According to DFT-PBEsol, a Ge interstitial defect in θ-alumina (in the lowest form on its migration path) (remark: not checked against measurements) has a lowest eigenvalue of the elastic dipole tensor in charge state 0 (positive for lattice expansion) of 11.6 eV, a second-largest principal component of the elastic dipole tensor for charge state 0 (positive if the defect expands the lattice) of 24.2 eV and an elastic dipole tensor, max. principal value (q = 0, > 0 for expansion) of 43.4 eV.
According to DFT-r2SCAN, the bound H–vacancy pair, with the vacancy on the Zr site, in cubic zirconium nitride (Fm$\bar{3}$m) (H next to 1 N) has a d$_{min}$(H-N) of 1.04 Å, a separation between H and the nearest non-vacant N site of the ideal lattice of 1.08 Å and a shortest H–V_Zr distance of 1.2 Å.
According to ωB97M-V//r2SCAN+rVV10, the reaction GeH4(g) + Cl* → GeH3* + HCl(g) (exchange with a surface group; the two bonds swap partners) at a surface Ge atom on chlorine-terminated Ge(110) surface (1.36 nm² cell) (remark: not checked against measurements; a state may be no true minimum; includes a rearrangement after desorption; includes the strain of a crowded layer) has a desorption energy of the gaseous product of -2.16 eV.
According to ωB97M-V without VV10//ωB97X-D3(BJ), gaseous TiH2 (name: titanium dihydride) (remark: not checked against measurements) has a mean static electronic polarisability of 8.72 Å^3.